low-density non-crystalline InGaZnO$_{4}$ (mass density 5.53 g/cm³), Ga atom (bonded to 4 O; 3.70 Å from the defect) at interstitial H (charge +1; as a hydroxyl; nearest metals Zn at 2.4 Å, Zn at 2.4 Å, Zn at 2.4 Å, Ga at 2.4 Å and In at 2.7 Å)
functional: DFT (r2SCAN)
remark: such values missed their lab check; a learned potential made the glass
⁷¹Ga quadrupole coupling C_Q (eQV_zz/h): 24.6 MHz
asymmetry parameter η of the electric field gradient tensor: 0.27